Simulation summary

1. YSeS (No. 71): r2SCAN shifted to the HSE06 gap refractive index at long wavelengths 2.64, electronic permittivity 6.97, refractive index at 589 nm 2.83, birefringence at long wavelengths 0.404, birefringence at 589 nm 0.533, onset of direct absorption at 1 per μm 1.98 eV
2. FeCuGdBaO5 (No. 99): r2SCAN+U shifted to the HSE06 gap refractive index at long wavelengths 2.21, electronic permittivity 4.89, refractive index at 589 nm 2.34, birefringence at long wavelengths 0.235, birefringence at 589 nm 0.350, Abbe number 9.8
3. NaSb3O4Br2 (No. 38): r2SCAN shifted to the HSE06 gap refractive index at long wavelengths 2.30, electronic permittivity 5.30, refractive index at 589 nm 2.42, birefringence at long wavelengths 0.148, birefringence at 589 nm 0.168, onset of direct absorption at 1 per μm 3.46 eV
4. Cu2Sm2Ba4O9 (No. 118): r2SCAN shifted to the HSE06 gap refractive index at long wavelengths 2.04, electronic permittivity 4.18, refractive index at 589 nm 2.12, birefringence at long wavelengths 0.246, birefringence at 589 nm 0.358, Abbe number 16